Calculated properties

According to r²SCAN, the (1 1 1) surface of cubic zirconium dioxide (space group Fm-3m) (terminated by O over Zr, from the bulk band edges) has an electron affinity of 3.25 eV. As measured, ZrO2 (phase not stated) has an electron affinity of 2.07 eV. According to r²SCAN, the (01-12) surface of delafossite LaCuO2 (terminated by O over LaCu, from the bulk band edges) has an electron affinity of 1.72 eV. According to HSE06, the (1 0 2) surface of monoclinic Na2BeGeO4 (space group P2_1/c) (terminated by NaO over Na, from the bulk band edges) has an electron affinity of 1.09 eV. According to HSE06, the (1 1 0) surface of orthorhombic Ag2SnTe2S (space group Cmc2_1) (terminated by SnTeS over Ag, from the bulk band edges) has an electron affinity of 4.91 eV.